DFT results

- Ga₅P₂As₂Sb (Imm2), on the lattice of In5P2As2Sb: r2SCAN meta-GGA ⟨dNN⟩ 2.585 Å, mean Ga-site bond distance (CN = 4) 2.650 Å
- RbLaSnBr₆ (P312), +2% biaxial strain in the (11-20) plane, other dimensions held: r2SCAN meta-GGA ⟨dNN⟩ 3.027 Å, shortest Sn–neighbor distance in the first coordination shell 2.986 Å, longest center-to-vertex distance in the Sn coordination polyhedron 3.017 Å
- W₆PtAg (Pm3̄), on the lattice of Nb6PtAg: r2SCAN meta-GGA ⟨dNN⟩ 2.637 Å, mean W-site bond distance (CN = 14) 3.019 Å
- PtNiAgAl₃ (P4mm), on the lattice of PtNiCuAl3: r2SCAN meta-GGA ⟨dNN⟩ 2.530 Å, mean Ag-site bond distance (CN = 14) 2.802 Å
- Ba₂SnNbO₆ (Fm3̄m), on the lattice of Ba2SnBiO6: r2SCAN meta-GGA ⟨dNN⟩ 2.235 Å, mean Nb-site bond distance (CN = 6) 2.009 Å
- tetradymite-type Sb₂SeTe₂ (R3̄m), +6.75% shear strain between [1-100] and [0001]: r2SCAN+D3(BJ) ⟨dNN⟩ 2.975 Å, shortest Sb–neighbor distance in the first coordination shell 2.969 Å, longest center-to-vertex distance in the Sb coordination polyhedron 3.002 Å
- Ca₂Rh₃Cd (R3̄m), on the lattice of Ca2Rh3Zn: r2SCAN meta-GGA ⟨dNN⟩ 2.743 Å, mean Cd-site bond distance (CN = 6) 2.597 Å
- SrRuO4F (C2/m), on the lattice of CaRuO4F: DFT (PBEsol) ⟨dNN⟩ 1.871 Å, mean Sr-site bond distance (CN = 6) 2.415 Å
- wurtzite AlN (P63mc), +1.5% shear strain between [0001] and [1-100]: r2SCAN meta-GGA ⟨dNN⟩ 1.884 Å, shortest Al–neighbor distance in the first coordination shell 1.883 Å, longest center-to-vertex distance in the Al coordination polyhedron 1.899 Å
- tetragonal VIr, +1% biaxial strain in the (100) plane, other dimensions held: r2SCAN meta-GGA ⟨dNN⟩ 2.676 Å, shortest Ir–neighbor distance in the first coordination shell 2.676 Å, longest center-to-vertex distance in the Ir coordination polyhedron 2.765 Å
- ZnAlBSe₄ (I4̄), on the lattice of ZnAlBS4: r2SCAN meta-GGA ⟨dNN⟩ 2.115 Å, mean radius of the first coordination shell around the selenium site 2.028 Å
- beta-Sn, +1.5% uniaxial strain along [100], other dimensions held: r2SCAN meta-GGA ⟨dNN⟩ 3.062 Å, shortest Sn–neighbor distance in the first coordination shell 3.062 Å, longest center-to-vertex distance in the Sn coordination polyhedron 3.206 Å
- Pd5SnSe2 (I4/mmm), +3% biaxial strain in the (001) plane, other dimensions held: r2SCAN+D3(BJ) ⟨dNN⟩ 2.577 Å, shortest Pd–neighbor distance in the first coordination shell 2.501 Å, longest center-to-vertex distance in the Pd coordination polyhedron 2.899 Å
- Ca₂LaSc (P4mm), on the lattice of Ca2LaY: r2SCAN meta-GGA ⟨dNN⟩ 3.590 Å, mean Sc-site bond distance (CN = 12) 3.638 Å
- PdPt₅Ag₂ (Immm), +1.6% uniaxial strain along [001], other dimensions held: r2SCAN meta-GGA ⟨dNN⟩ 2.767 Å, shortest Ag–neighbor distance in the first coordination shell 2.767 Å, longest center-to-vertex distance in the Ag coordination polyhedron 2.844 Å
- Ga₂Al₃P₅ (I4̄m2), on the lattice of Ga2Al3As5: r2SCAN meta-GGA ⟨dNN⟩ 2.456 Å, mean P-site bond distance (CN = 4) 2.457 Å
- TlCdFBr₂ (P2₁/m), +1% biaxial strain in the (001) plane, other dimensions held: r2SCAN+rVV10 ⟨dNN⟩ 2.514 Å, shortest Br–neighbor distance in the first coordination shell 2.727 Å, longest center-to-vertex distance in the Br coordination polyhedron 2.845 Å
- quaternary Heusler VFeCoSi, on the lattice of VFeCoGa: DFT (PBEsol) ⟨dNN⟩ 2.453 Å, mean Si-site bond distance (CN = 8) 2.453 Å
- MgZn₂SSe₂ (P3m1), on the lattice of MgCd2SSe2: r2SCAN meta-GGA ⟨dNN⟩ 2.441 Å, mean Zn-site bond distance (CN = 6) 2.817 Å
- HgScAu₂Si₂ (P6̄m2), +4.5% biaxial strain in the (0001) plane, other dimensions held: r2SCAN meta-GGA ⟨dNN⟩ 2.712 Å, shortest Si–neighbor distance in the first coordination shell 2.543 Å, longest center-to-vertex distance in the Si coordination polyhedron 2.850 Å
- LaScPt2Zn (I-4m2), on the lattice of SrScPt2Zn: r2SCAN meta-GGA ⟨dNN⟩ 2.791 Å, mean La-site bond distance (CN = 16) 3.461 Å
- Mo₂CoP (Amm2), on the lattice of Ta2CoP: DFT (PBEsol) ⟨dNN⟩ 2.362 Å, mean radius of the first coordination shell around the molybdenum site 2.705 Å
- AsS₂ (C2/m), on the lattice of SbS2: r2SCAN+D3(BJ) ⟨dNN⟩ 2.159 Å, mean As-site bond distance (CN = 5) 2.586 Å
- AlInN₂ (P4̄m2), +3% uniaxial strain along [100], other dimensions held: r2SCAN meta-GGA ⟨dNN⟩ 1.992 Å, shortest N–neighbor distance in the first coordination shell 1.928 Å, longest center-to-vertex distance in the N coordination polyhedron 2.166 Å
- GeCl₃ (R3̄), on the lattice of SiCl3: HSE06+D3 ⟨dNN⟩ 2.121 Å, mean Ge-site bond distance (CN = 3) 2.121 Å
- In₄GaP₂Sb₃ (R3m), +2.4% biaxial strain in the (0001) plane, other dimensions held: r2SCAN meta-GGA ⟨dNN⟩ 2.671 Å, shortest P–neighbor distance in the first coordination shell 2.575 Å, longest center-to-vertex distance in the P coordination polyhedron 2.700 Å
- BaPdBiO₆ (P312), on the lattice of BaPdSbO6: r2SCAN meta-GGA ⟨dNN⟩ 2.045 Å, mean Bi-site bond distance (CN = 6) 2.091 Å
- Zn2Hg2Se3Te (P3m1), on the lattice of Cd2Hg2Se3Te: r2SCAN meta-GGA ⟨dNN⟩ 2.634 Å, mean Zn-site bond distance (CN = 4) 2.656 Å
- Ti₂Ni₃ (C2/m), on the lattice of Ti2Pt3: r2SCAN meta-GGA ⟨dNN⟩ 2.573 Å, mean Ni-site bond distance (CN = 12) 2.788 Å
- Ba₄SnSiSe₈ (Pm), on the lattice of Ba4SnSiS8: r2SCAN meta-GGA ⟨dNN⟩ 2.600 Å, mean radius of the first coordination shell around the selenium site 2.367 Å
- Hf₂NbAl (P4/mmm), on the lattice of Hf2ZrAl: r2SCAN meta-GGA ⟨dNN⟩ 3.068 Å, mean Nb-site bond distance (CN = 12) 3.069 Å
- HgSnSeTe (P3m1), on the lattice of HgZnSeTe: DFT (PBEsol) ⟨dNN⟩ 2.662 Å, mean Sn-site bond distance (CN = 4) 2.831 Å